Computed values

When LaPt2Ge (100) (#62) (7.6 Å thin film) is calculated with HISS, the calculated band gap is 0.00 eV.

When BaAu2InBi (100) (#119) (7.0 Å thin film) is calculated with r²SCAN+D3(BJ)-ATM+SOC, the work function is 3.68 eV.

We ran PBEsol on Ca2Co5Ge4 (#12) and found that its magnetic moment is 0.07 μB/atom.

We ran HSE06 on the neutral Ni self-interstitial (Ni_{i}) in NiBi2O6 (#58) (cell size N_atoms = 36) and found that its density of states within about 0.4 eV of the Fermi level is 0.112 states/eV per atom, its spin polarisation near the Fermi level is -9.05 %, its net spin moment of the cell is 5.151 μB and its largest spin moment on one atom is 1.744 μB.

We ran r²SCAN on the (10-10) surface of Y3RhAl3Sn2 (P-62m) (6.2 Å film) and found that its density of states within about 0.2 eV of the Fermi level is 0.673 states/eV per atom.

We ran HSEsol on PuSb (001) (#225) (6.2 Å thin film) and found that its calculated band gap is 0.00 eV.

When Fe replacing Mn (FeMn) in CrMnAs (#129) (1 in every 8 substituted) is calculated with r²SCAN (remark: doubtful: it includes the strain energy of another functional's geometry), the substitution energy is 0.43 eV.

We ran HISS on V5W3 (Cmmm) and found that its volume is 14.1 Å³/atom.

When Ag2CuAl2 (#166) is calculated with EAM (force field), the volume is 15.9 Å³/atom.

We ran HSE06 on Ga replacing Cd (GaCd) (site 2 of 2) in Sc3Cd2InO8 (#8) (with 25% gallium) and found that its calculated widest gap near the Fermi level is 3.026 eV and its calculated gap between filled and empty levels is 0.000 eV.

When Zn replacing Pt (ZnPt) in La4Pt (#87) (1 in every 5 substituted) is calculated with r²SCAN+SOC, the substitution energy is 1.56 eV.

When TiIrO4 (#109) is calculated with BLYP (remark: doubtful: the average over energy may be far from the value at the Fermi level itself, and can even change the other way), the density of states within about 0.4 eV of the Fermi level is 0.437 states/eV per atom.

When InGaNAs (11-20) (#156) (5.6 Å thin film) is calculated with PBEsol, the surface energy is 0.70 J/m2.

When Sc2NiAl (#25) is calculated with r²SCAN+rVV10, the density of states within about 0.4 eV of the Fermi level is 0.558 states/eV per atom.

When RuB (#194) is calculated with PBEsol, the density of states within about 0.2 eV of the Fermi level is 0.248 states/eV per atom and the mean Fermi velocity is 6.837 10⁵ m/s.

When Hg substituting for B in K2LiBO3 (C2) (1 in 4) is calculated with r²SCAN (remark: doubtful), the mean distance from the doped site to its 3 nearest neighbours is 2.074 Å.

When Ag8Al3Ga3 (#6) is calculated with r²SCAN, the volume is 16.8 Å³/atom.

We ran PBEsol on O substituting for F (site 1 of 3) in SrMnF5 (C2/c) (1 in 20) (remark: not the ground state) and found that its net spin moment of the cell is 15 μB and its largest spin moment on one atom is 3.294 μB.

When the neutral Hg self-interstitial (Hg_{i}) in CdHg6Te7 (#1) (28-atom cell, chemical potentials of the pure elements) is calculated with mBEEF (remark: doubtful: it includes the strain energy of another functional's geometry), the formation energy is 1.69 eV.

We ran PBEsol on the (110) surface of Rb2AcOsO6 (Fm-3m) (12.3 Å film) and found that its work function is 3.46 eV.

We ran LDA on a neutral Ga-on-Zr antisite (GaZr) (site 1 of 2) in Zr6GaAl (#187) (48-atom cell, chemical potentials of the pure elements) (remark: doubtful: it includes the strain energy of another functional's geometry) and found that its formation energy is -0.06 eV.

When the neutral Au vacancy (VAu) in AuAg2 (#139) (supercell of 27 atoms, under gold-rich conditions) is calculated with r²SCAN+SOC (remark: doubtful: it includes the strain energy of another functional's geometry), the formation energy is 0.78 eV.

We ran LDA on BaCaRuAlO6 (#216) (remark: not the ground state; doubtful) and found that its formation energy is -2.64 eV/atom.

We ran MVS on ScAgSe2 (10-10) (#164) (6.7 Å thin film) and found that its electron affinity is 4.14 eV.

We ran rVV10 on the neutral H vacancy (Vac_{H}) in VTe2H (#160) (28-atom cell, chemical potentials of the pure elements) and found that its formation energy is -0.08 eV.

When In replacing Al (InAl) (next to 2 As and 2 P) in Ga2AlP2As (#25) (1 in every 4 substituted) is calculated with r²SCAN, the lattice constant a is 3.935 Å, the lattice constant b is 3.932 Å, the lattice constant c is 16.70 Å, the mean distance from the doped site to its 4 nearest neighbours is 2.552 Å and the change in volume per atom is 1.881 %.

When the (100) surface of Cs2NiBr5 (I4mm) (11.3 Å film) is calculated with r²SCAN, the mean distance to the nearest neighbour is 2.715 Å, the distance between the film's outermost nuclei is 10.87 Å and the shortest distance between two atoms is 2.362 Å.

We ran r²SCAN on In5NP3As (010) (#8) (4.0 Å thin film) and found that its mean distance to the nearest neighbour is 2.338 Å, its distance between the film's outermost nuclei is 3.341 Å and its shortest distance between two atoms is 2.062 Å.

We ran PBEsol on Cs2TaBr4I2 (#139) and found that its elastic constant C33 is 16.79 GPa, its elastic constant C44 is 8.32 GPa, its Poisson's ratio (Hill average) is 0.263, its longitudinal speed of sound in a polycrystal is 1.982 km/s, its transverse speed of sound in a polycrystal is 1.123 km/s and its elastic Debye temperature is 112.4 K.

We ran PBEsol on UNi4Zn (#216) and found that its density of states within about 0.4 eV of the Fermi level is 1.396 states/eV per atom.

When CaZr5N6 (#12) is calculated with PBEsol, the formation energy is -1.85 eV/atom.

When BaSrTlInI6 (R3) is calculated with M08-SO, the calculated band gap is 5.60 eV.